Simulation summary

Crystal	Space group	Functional	net magnetization [μB per atom]
Fe4Co intermetallic	I4/mmm	PBEsol	2.3